Calculated properties

* Mg4SnGeSi2N8 [P1], neutral Mg-on-Si antisite (site 2 of 2), 32-atom cell: DFT-LDA net magnetic moment of the simulation cell (spin only) 0.000 Bohr magnetons, largest atomic spin magnetic moment 0.000 Bohr magnetons
* MoWSTe₃ [P3m1], neutral interstitial sulfur, supercell size: 24 atoms: GGA-PBE (remark: doubtful) net magnetic moment of the simulation cell (spin only) 0.000 Bohr magnetons
* ordered In₀.₅Al₁.₅O₃ [R3], nitrogen on the oxygen site (3-fold site), 16.7% N doping: revPBE net magnetic moment of the simulation cell (spin only) 1 Bohr magnetons, largest atomic spin magnetic moment 0.523 Bohr magnetons
* ordered Si₀.₅Ge₀.₅ [P3m1], neutral germanium-site vacancy (next to 1 Ge and 3 Si), supercell size: 32 atoms: MS2 (remark: doubtful) net magnetic moment of the simulation cell (spin only) 0.447 Bohr magnetons, largest atomic spin magnetic moment 0.028 Bohr magnetons
* beta-trisilicon tetranitride [P6₃/m], germanium on the nitrogen site (site 2 of 2), 1/16 substitution: GGA-PBE (remark: doubtful) net magnetic moment of the simulation cell (spin only) 0.333 Bohr magnetons, largest atomic spin magnetic moment 0.035 Bohr magnetons
* ordered Hf₀.₇₅Zr₀.₂₅O₂ [I4̄2m], neutral interstitial copper atom, supercell size: 24 atoms: GGA-PBE net magnetic moment of the simulation cell (spin only) 1 Bohr magnetons, largest atomic spin magnetic moment 0.100 Bohr magnetons
* Zn4SnSiO8 [F-43m], N substituting for O (1-fold site), 1 in 32: r2SCAN meta-GGA net magnetic moment of the simulation cell (spin only) 1 Bohr magnetons, largest atomic spin magnetic moment 0.395 Bohr magnetons
* Ba₂LiNaH₆ [Fm3̄m], cadmium on the sodium site, 1/4 substitution: revTPSS (remark: doubtful) net magnetic moment of the simulation cell (spin only) 0.326 Bohr magnetons, largest atomic spin magnetic moment 0.015 Bohr magnetons
* monoclinic caustic soda, barium on the sodium site, 12.5% Ba doping: GGA-PBEsol (remark: doubtful) net magnetic moment of the simulation cell (spin only) 0.125 Bohr magnetons, largest atomic spin magnetic moment 0.001 Bohr magnetons
* Al₂Ga₄N₃P₃ [P3m1], neutral phosphorus-on-gallium antisite (site 2 of 4), supercell size: 36 atoms: revTPSS (remark: doubtful) net magnetic moment of the simulation cell (spin only) 0.107 Bohr magnetons, largest atomic spin magnetic moment 0.021 Bohr magnetons
* beta-indium(II) selenide, antimony on the selenium site, 1/16 substitution: r²SCAN+D4 (remark: doubtful: the moment doesn't fit the electron count, so bands are partly filled on this k-mesh) net magnetic moment of the simulation cell (spin only) 0.778 Bohr magnetons, largest atomic spin magnetic moment 0.110 Bohr magnetons
* AlPS4 [I-4], neutral Al-on-P antisite, 30-atom cell: GGA-PBEsol net magnetic moment of the simulation cell (spin only) 1.999 Bohr magnetons, largest atomic spin magnetic moment 0.229 Bohr magnetons